First-principles data

ZrNiCuAl (110) (F-43m, No. 216) (slab thickness = 4.3 Å) was studied in mTASK, where its EA equals 3.31 eV.
ordered Cd₀.₅Hg₀.₅S (110) (I-42d, No. 122) (slab thickness = 4.1 Å) was studied in TASK, where its EA equals 3.33 eV.
Within sX-LDA, ordered GaP₀.₂Sb₀.₈ (100) (Imm2, No. 44) (slab thickness = 6.3 Å) is found to have an EA of 4.80 eV.
Within HSE06, LiVSi₂O₆ clinopyroxene (001) (C2/c, No. 15) (slab thickness = 7.4 Å) (remark: doubtful) is found to have an EA of 5.88 eV.
Within r2SCAN, the (100) surface of K2CaSn2S4 (C2/m) (13.0 Å film) is found to have an EA of 2.81 eV.
Within TASK, Mg₃MoN₄ (110) (C2/m, No. 12) (slab thickness = 11.2 Å) is found to have an EA of 1.41 eV.
NaAlF₄ (110) (Cmcm, No. 63) (slab thickness = 10.6 Å) was studied in HSEsol, where its EA equals 1.35 eV.
A 2D slab of HfSn₂Se₆ (R-3, No. 148) (1 monolayer) was studied in LDA, where its EA equals 6.00 eV.
La₂CrO₆ (001) (C2/c, No. 15) (slab thickness = 16.0 Å) was studied in BEEF-vdW, where its EA equals 3.46 eV.
Within N12-SX, a (10-10) thin film of MgCd₂S₃ (t_film ≈ 10 Å, surface ∥ parent {211}_cubic) is found to have an EA of 4.04 eV.
The (010) surface of Ca2SiS4 (Fddd) (11.9 Å film) was studied in PBEsol+D3(BJ)-ATM, where its EA equals 3.25 eV.
A 2D slab of SnGeO₃ (P2₁/c, No. 14) (2-layer stack) was studied in r²SCAN+rVV10, where its EA equals 3.64 eV.
Within rVV10, a 2D slab of CdMn₂Br₆ (P-31m, No. 162) (1 monolayer) is found to have an EA of 4.54 eV.
Within HSE06, CaBi₂O₆ (11-20) (P-31m, No. 162) (slab thickness = 11.1 Å) is found to have an EA of 5.93 eV.
KSrRhH₆ (110) (F-43m, No. 216) (slab thickness = 8.1 Å) was studied in HISS, where its EA equals 1.52 eV.
Within HSE06, Cs₂SCl₄Br₂ (101) (I4/mmm, No. 139) (slab thickness = 11.9 Å) is found to have an EA of 3.61 eV.